Computed values

With HSE06 on r2SCAN geometries, we obtain for a Zn atom (bonded to 5 O at 1.91 to 2.49 Å) in non-crystalline In–Ga–Zn oxide with [In]:[Ga]:[Zn] = 3:1:1 (defect-free, melt-quenched sample 8) (remark: such values missed their lab check; a learned potential made the glass) a ⁶⁷Zn quadrupole coupling C_Q (eQV_zz/h) of -19.4 MHz.
Calculations on a single Sb adatom on monolayer 1T-SnS2 with DFT (PBEsol) (remark: the same calculation in r2SCAN+rVV10 missed its lab check on barriers) yield a lowest hopping diffusion barrier of 0.276 eV.